DFT results

CsNa2VO4 (cesium sodium vanadium oxide) (I-42m, No. 121) by PET-MAD-S 1.6 (machine-learned potential) → volume 16.6 Å³ per atom
Rb3FeH6 (rubidium iron hydride) (Fm-3m, No. 225) by r2SCAN → formation enthalpy -0.14 eV atom⁻¹